{"compound": "W", "space_group": "Pm-3n", "system": "Mo migration by the vacancy mechanism, on W's site, paired with a vacancy of W", "method": "RPBE on r2SCAN geometries", "remark": "not checked against measurements", "migration barrier (along [100]) [eV]": 2.73, "upper bound on the migration barrier (in all three dimensions) [eV]": 2.81, "top of the highest hop in which the guest moves (above the lowest guest-vacancy pair) [eV]": 1.73, "solute-vacancy binding energy (positive if they attract) [eV]": 0.00}